Simulation summary

Within r²SCAN, rhombohedral potassium hexahydroxyplumbate in R-3, No. 148 is found to have an effective mass of electrons of 0.51 m_e.

tetragonal La-Ni-Pt-Al compound LaNiPtAl2 in P4/nmm, No. 129 was studied in r²SCAN, where its L* (CIELAB colour) equals 79, its a* value equals 4, its b* equals 6 and its C*_ab equals 8.

monoclinic Ta4Pt3S16 (tantalum platinum sulfide) in C2/m, No. 12 was studied in r2SCAN+rVV10, where its electron occupation of the 5d subshell per platinum atom equals 8.2, its band center ε_5d − E_F of occupied Pt states equals -4.69 eV, its electron occupation of the 5d subshell per tantalum atom equals 3.6, its electron occupation of the 3p subshell per sulfur atom equals 4.4 and its band center ε_3p − E_F of occupied S states equals -3.70 eV.

Within r²SCAN, rhombohedral Cu3ZnSi (copper zinc silicide) in R-3m, No. 166 is found to have a bulk modulus K of 117 GPa.